Calculated properties

compound & space group & method & hole mass (harmonic mean over directions) [m_e] \\
\hline
AgAuO & Cmme, orthorhombic & PBE & 0.290 \\